NaCd2Zn2P3 (R-3m) was studied in r2SCAN, where its rms displacement of P along c at 298 K equals 0.128 Å and its rms thermal displacement of P atoms normal to the c axis at 298 K equals 0.098 Å.